Computed values

Within DFT-PBE, the (001) WPdSi surface (space group No. 62) (11.2 Å film) is found to have a γ_surf of 1.71 J m-2.